compound  case  theory  remark  mean ICOHP per H–N bond, added H with 1 N neighbours [eV]  mean ICOBI per H–N bond, added H with 1 N neighbours
β-Si3N4(10-10) slab with 1.5 HBr adsorbed per nm² of its initially bare face  1.32 nm² slab cell  r2SCAN+rVV10  a rebuilt layer, which a real surface needn't reach; from a provisional projection  -8.60  0.81
GaN(0001) with every outermost Ga singly capped (OH:H2O = 3:1), after adsorptive uptake of 1.0 HF nm⁻²  1.05 nm² slab cell  r2SCAN+rVV10  a rebuilt layer, which a real surface needn't reach; from a provisional projection; the polar slab has an unscreened field; the starting surface has a lower form  -9.25  0.85